According to DFT-LDA, a (100)-oriented surface of ordered Ga0.2Al0.8As0.4Sb0.6 (I-4m2) (thickness t = 8.4 Å) has a conduction band minimum below the vacuum level of 4.34 eV.
According to r2SCAN meta-GGA, the (10-10) surface of TiRhP (P-62m) (5.4 Å film) (remark: doubtful: the cell's symmetry or starting geometry may have kept it from a lower structure) has a conduction band minimum below the vacuum level of 3.81 eV.
At the r2SCAN meta-GGA level, the (010) surface of CsHgBrI2 (P21/m) (6.7 Å film) shows a conduction band minimum below the vacuum level of 3.56 eV.
According to HSEsol, a (010)-oriented surface of BaMo2F8 (Immm) (thickness t = 8.3 Å) (remark: not the ground state) has a conduction band minimum below the vacuum level of 3.05 eV.